m-hafnium oxide, N_O-Al_Hf complex, charge -1, spin 1/2, on the O site with 3 Hf at a mean 2.08 Å, about C1 symmetry, nucleus: O with 1 Al at 1.85 Å and 2 Hf at 2.02 to 2.12 Å, 2.73 Å from the atom with the most spin by HSE06 (remark: this charge is never the stable one) → isotropic ¹⁷O hyperfine coupling a -6.55 MHz, axial ¹⁷O hyperfine coupling b (A∥ = a + 2b) -2.82 MHz, quadrupole coupling eQVzz/h of ¹⁷O -1.03 MHz, field-gradient asymmetry η 0.85, net spin on the atom (in its Voronoi cell) 0.016 electrons, net s spin on the atom (in its PAW sphere) 0.001 electrons
silicon (Si) [#227], ordered alloy formed by replacing 1 out of every 16 Si atoms with Ga, cell formula Si15Ga, SG F-43m, charge 0, tensile axis [111], other σ_ij = 0 by PBEsol → true tensile stress (at 15% tensile strain) 18.4 GPa, true tensile stress (at 17.5% tensile strain) 19.5 GPa, true tensile stress (at 20% tensile strain) 19.7 GPa, true tensile stress (at 22.5% tensile strain) 19.0 GPa
anatase titanium dioxide, V_O, charge +2, atom: O with 3 Ti at 1.83 to 2.05 Å, 2.4 Å from the defect by PBEsol ΔSCF on r2SCAN geometries (remark: such values missed their lab check) → core-level O 1s binding-energy shift (relative to the perfect crystal) 0.71 eV
MnP-type rhodium silicide, structure optimized with r2SCAN, axes chosen so that c > a > b by r2SCAN → product ρλ of resistivity and mean free path (constant mean free path, along a) 109 ×10⁻¹⁶ Ω m², product ρλ of resistivity and mean free path (constant mean free path, along b) 15.8 ×10⁻¹⁶ Ω m², product ρλ of resistivity and mean free path (constant mean free path, along c) 30.6 ×10⁻¹⁶ Ω m², product ρλ of resistivity and mean free path (constant mean free path, from the conductivity's mean over directions) 28.6 ×10⁻¹⁶ Ω m²
interstitial Cl in a non-crystalline In-Ga-Zn mixed oxide (In:Ga:Zn = 1:1:2 by moles of metal), for E_F at the CB minimum and ½Cl2 as the reservoir, at the position where Cl settles at charge -1 as chloride, with bond distances to Zn of 2.25, 2.37 and 2.55 Å by HISS (remark: a learned potential made the glass; not checked against measurements; one site in one model) → formation energy (charge -1) -1.41 eV
clean AlN(10-10), C atom (in C2H6N; bonded to 3 H and N; one of 2 alike) of reacted SiH(NMe2)3 (split into C4H13N2Si (on Al and N) and C2H6N (on Al)), adsorbed at an areal density of 1.08/nm² by PBEsol ΔSCF on r2SCAN+rVV10 geometries (remark: its lab check passed, but had no case like this; other products may be lower) → core-level C 1s binding energy (from the vacuum level of the adsorbate-free surface, calibrated to one measured line) 290.09 eV
w-indium nitride, Al_In, neutral, defect concentration 1 × 10²⁰ cm⁻³ by PBEsol (partly with r2SCAN force constants) + T-matrix and Boltzmann transport (remark: the same calculation in r2SCAN missed its lab check; the host's gap nearly or wholly closes in this functional) → mean phonon-defect scattering rate (0.5 THz) 0.020 ns⁻¹, mean phonon-defect scattering rate (1 THz) 0.31 ns⁻¹, mean phonon-defect scattering rate (1.5 THz) 1.6 ns⁻¹, mean phonon-defect scattering rate (2 THz) 4.8 ns⁻¹, mean phonon-defect scattering rate (3 THz) 34 ns⁻¹, mean phonon-defect scattering rate (4 THz) 58 ns⁻¹
a-In–Ga–Zn–O with cation ratio In:Ga:Zn = 1:2:1, In atom (neighbours O at 2.09, 2.14, 2.16, 2.18, 2.21 and 2.31 Å; nearest metal In at 3.16 Å; 4.62 Å from the defect) at an O vacancy (charge +1; the missing O was bonded to 1 In, 2 Ga and 1 Zn; nearest metals Ga at 1.8 Å, In at 1.9 Å, Ga at 2.5 Å, Zn at 2.6 Å and Ga at 3.8 Å) by LAK on r2SCAN geometries (remark: a learned potential made the glass; this form is never the stable one in HSE06) → net s spin on the atom (in its PAW sphere) 0.002 electrons, net p spin on the atom (in its PAW sphere) 0.002 electrons, net d spin on the atom (in its PAW sphere) 0.001 electrons